Simulation summary

When SrY$_{2}$S$_{3}$ [Immm] is calculated with PET-OMat-S (machine-learned potential), the Voigt–Reuss–Hill shear modulus is 40.22 GPa, the Hill-averaged Young's modulus is 102.3 GPa, the ΔE relative to P-3m1 (form 1) is 36.14 meV atom⁻¹, the ν$_{VRH}$ is 0.273, the longitudinal sound velocity v$_{l}$ (polycrystalline) is 5.424 km s⁻¹ and the transverse sound velocity v$_{t}$ of the polycrystalline aggregate is 3.034 km s⁻¹.
When C$_{24}$H$_{28}$N$_{2}$O$_{4}$ [C2/c] (at 1 GPa) is calculated with r2SCAN+D3(BJ), the longest center-to-vertex distance in the H coordination polyhedron is 1.091 Å and the volume change is -6.782 %.
We ran HSE06 on YRu2Hg3 [P6/mmm] and found that its magnetization M is 0.48 Bohr magnetons per atom.
We ran LDA on Mg$_{2}$AgGaSeS$_{3}$ [Cm] (remark: doubtful: it includes the strain energy of another functional's geometry) and found that its enthalpy of formation is -0.98 eV atom⁻¹.
When Rb$_{2}$InGaAs$_{2}$O [Cm] (at 2 GPa) is calculated with PBEsol, the volume per atom is 24.1 Å³/atom.
When Pb2KCuS2F2 [P-4m2] is calculated with r2SCAN (remark: doubtful), the harmonic average of the effective mass of holes over crystal directions is 1.313 m₀.
When B$_{7}$Bi$_{3}$As$_{2}$Sb$_{2}$ [R3m] is calculated with r2SCAN, the volume per atom is 17.9 Å³/atom.
When BaSr$_{3}$Ti$_{4}$O$_{12}$ [Amm2] is calculated with SG4, the electron effective mass is 0.57 m₀.